DFT (LDA) run on orthorhombic titanium(III) oxybromide in Pmmn, freestanding sheet, N = 2 layers (remark: doubtful) finished: cleavage energy = 0.1 J/m2
PBE+D3(BJ) run on orthorhombic AuAlSe2 (gold aluminum selenide) in Pmn21, freestanding sheet, N = 4 layers finished: cleavage energy = 0.4 J/m2
PBE+D3(BJ) run on monoclinic TaMoS2Te2 in Cm, freestanding sheet, N = 2 layers finished: cleavage energy = 0.6 J/m2
DFT (LDA) run on BN in P-6m2, sheet, 2 layers finished: cleavage energy = 0.2 J/m2